Simulation summary

r2SCAN meta-GGA run on B6TiW4 (Cmmm, No. 65), (110) slab, top layer W, then B and B finished: work function = 4.6 eV
HSE06 hybrid DFT run on zinc-blende CdTe, Cu interstitial migration, singly positive (remark: this method missed its lab check) finished: migration barrier (in all three dimensions) = 0.44 eV
r2SCAN+rVV10 with HSE06 band edges run on Rb2SeI2Cl4 (I4/m), Cl vacancy, in equilibrium with the phases into which the crystal would decompose finished: formation energy with Fermi level in mid gap = 0.73 eV
r2SCAN with HSE06 band edges run on Cu2CdSnSe3S (Cm), Sb on Sn's site, in the growth that favours it most finished: formation energy with Fermi level in mid gap = 0.62 eV